Within GGA-PBE, RbNaH2O2 in Pm, no. 6 (uniaxially strained by -3% along [001]) is found to have an atomic volume of 16.9 Å^3/atom.
TaSbO5 in I4mm was studied in PBE0@PBE, where its calculated minimum vertical band gap equals 4.437 eV.